Q: What does PET-MAD-S 1.6+D3(BJ) (machine-learned potential) give for CsLaNF (11-20) (R3m) (3.9 Å slab)?
A: The surface formation energy is 0.6 J m⁻².

Task: estimate the DFT-PBE result for ZrAs2 (001) (Pnma) (18.0 Å slab) (remark: doubtful: it includes the strain energy of another functional's geometry).
Answer: surface formation energy 1.3 J m⁻²

Q: What does SevenNet-0 (machine-learned potential) give for RuFe2Ni (110) (P4/mmm) (8.4 Å slab)?
A: The surface formation energy is 1.4 J m⁻².

Task: estimate the PET-OMat-S (machine-learned potential) result for rock-salt TiN (001) (19.1 Å slab).
Answer: surface formation energy 1.1 J m⁻²

Task: estimate the DFT-PBE result for ordered Ta0.5Nb0.5N (010) (Imm2) (4.3 Å slab).
Answer: surface formation energy 3.3 J m⁻²

Q: What does PBEsol+D3 give for a (0001)-oriented surface of quartz (SiO2) (P3221) (10.9 Å slab) (remark: doubtful: it includes the strain energy of another functional's geometry)?
A: The surface formation energy is 2.6 J m⁻².
In the lab, SiO2 (quartz, P3121) shows a mean surface energy of 0.78 J/m² (powder).

Q: What does DFT-PBEsol give for Li2TaNbO6 (11-20) (R-3) (10.3 Å slab)?
A: The surface formation energy is 1.1 J m⁻².

Task: estimate the MACE-MPA-0 (machine-learned potential) result for CoNiSi2 (100) (P21) (4.4 Å slab).
Answer: surface formation energy 1.4 J m⁻²